| Compound | Symmetry | System | Functional | Remark | Change in relaxed ideal work of fracture per O atom (energy at the new surface minus that in the bulk, negative if embrittling) [eV] | Relative change in relaxed W$_{sep}$ vs. the pure crystal [%] | Relaxed work of separation W$_{sep}$ (both surfaces combined) [J/m2] |
|---|---|---|---|---|---|---|---|
| cobalt metal | P6$_3$/mmc | (0001) cleavage with O occupying interstitial sites on the fracture plane, O areal density 4.78 nm⁻², i.e. 1 per 4 in-plane primitive cells, uncharged cell, interlayer spacing 1.98 Å at the cut | RPBE on rescaled PBEsol geometries | not checked against measurements | -2.75 | -52.9 | 1.788 |
| moly disilicide | I4/mmm | cleavage along a (001) plane doped with O at Si sites, C11b structure with 2.44 O atoms per nm² (equivalently 1 per 4 2D primitive cells), neutral cell, separation between planes 1.33 Å apart, both cleavage faces terminated by Si | RPBE on rescaled r²SCAN geometries | not checked against measurements | -4.55 | -40.2 | 2.60 |